Computed values

formula, space group, theory, remark, alloy formation enthalpy from the P4/mbm parent compounds NaNbO₃ and NaTaO₃ [meV/atom]
Na₂TaNbO₆, P4/m, optB86b-vdW, doubtful: it includes the strain energy of another functional's geometry, 0.300